First-principles data

- In4Ga3Sb7 [Cm]: HISS theoretical widest band gap in the vicinity of the Fermi level 0.311 eV, theoretical HOMO-LUMO gap 0.311 eV